DFT results

Compound  Space group  Case  experiment  Functional  Remark  E_vac − E_CBM [eV]
MnZnS2  P3m1  (11-20) surface, 7.7 Å film  -  hybrid DFT (HSE06)  not the ground state; doubtful: the run may have ended in a false, metastable or unconverged electronic or spin state  3.14
CdBe4Se5  I-4m2  (100) surface, 5.6 Å slab  -  DFT-PBEsol  -  4.35
Mo4Se5STe2  -  sheet  -  RPBE  doubtful  3.68
WMoS4  C2/m  sheet, N = 2 layers  -  PBE+D3(BJ)  -  4.14
Al2NP  R3m  (11-20) surface, 5.2 Å slab  -  rSCAN  -  4.35
wolframite indium tantalate  P2/c  (001) surface, 10.4 Å slab  -  DFT (r2SCAN)  -  3.69
tin dioxide  P3_121  (0001) surface, 6.3 Å slab  SnO2 (P42/mnm): electron affinity = 4.8 eV  DFT-PBEsol  -  6.41
Ge3Si  R3m  (11-20) surface, H-capped slab of thickness 12.0 Å  -  DFT-PBE  -  3.61
lanthanum niobate  I4_1/a  (001) surface, 8.6 Å slab  -  HSE06@PBE  -  2.05
W2SeTe3  -  sheet  -  hybrid DFT (HSE06)  doubtful  4.44
rock-salt AgCl  Fm-3m  (110) surface, 3.8 Å film  AgCl (Fm-3m): electron affinity = 3 eV  hybrid DFT (HSE06)  -  3.80
InGa5As6  Cm  (010) surface, 6.1 Å film  -  PBE0@PBE  -  4.29
YSc2N3  Immm  (010) surface, 6.9 Å slab  -  DFT-PBE  -  3.12
BiIr2NbS8  -  sheet  -  DFT (r2SCAN)  doubtful  5.67
rocksalt barium sulfide  -  (001) surface, 12.9 Å slab  BaS (cubic, Fm-3m): electron affinity = 0.84 eV (800 K)  HSE06@PBE  -  1.84
zincblende silicon carbide  -  (110) surface, H-capped slab of thickness 9.2 Å  -  DFT-PBEsol  -  3.19
germanium disulfide-II  -  (110) surface, 7.9 Å slab  -  DFT (r2SCAN)  -  4.63
Al3PAs2  Imm2  (010) surface, 18.0 Å film  -  DFT-PBE  -  4.40
Cd2HgS2Te  P3m1  (11-20) surface, 4.3 Å slab  -  HSEsol  -  3.66
CoAlO3  R-3  (11-20) surface, 9.6 Å slab  -  PBE+U  -  5.57
9R-ZnS  R3m  (11-20) surface, 7.6 Å film  ZnS (zincblende, F-43m): electron affinity = 3.9 eV  DFT-PBEsol  -  3.50
W4SSe7  Cm  sheet, 1 monolayer  -  HSE06@PBE  doubtful  3.15
HfSSe  P3m1  sheet, N = 2 layers  -  r²SCAN+rVV10  doubtful  5.03
BaSnS2  P21/c  (010) surface, 6.2 Å film  -  DFT (r2SCAN)  -  1.62